Formula & Symmetry & System & Functional & Remark & Result \\
\hline
rhombohedral ordered Ge0.25Sn0.625Si0.125 & R3m, rhombohedral & - & DFT-PBEsol & doubtful: the cell and its end members may not have kept one structure & excess enthalpy over a mechanical mixture of R3m GeSi3 and R3m GeSn3 39.69 meV per atom \\
monoclinic Al1 As1 Ga3 P3(010) slab & Cm, monoclinic & t_film = 9.8 Å & HSE06@PBE & - & computed E_g (direct) 2.056 eV \\
orthorhombic ordered TaW0.5Mo0.5 & Immm, orthorhombic & - & SevenNet-0 (machine-learned potential) & - & G_VRH 42.98 GPa; Young's modulus E in the Hill approximation 121.7 GPa; Poisson's ratio (Hill) 0.416; v_L (polycrystal) 4.380 km/s; polycrystalline transverse sound velocity 1.657 km/s; Debye temperature from elastic constants 217.6 K \\
orthorhombic ordered W0.5Mo0.5Si2(110) slab & Cmme, orthorhombic & t_film = 3.9 Å & WC & doubtful: it includes the strain energy of another functional's geometry & γ_surf 2.7 J/m^2 \\